Formula	Symmetry	System	Theory	Strain energy per atom [meV atom⁻¹]	Uniaxial stress σ (positive in tension) [GPa]
Ni$_3$CoSi$_8$	Cmmm	+2% axial strain in the [001] direction	CHGNet 0.3.0 (machine-learned potential)	0.433	0.357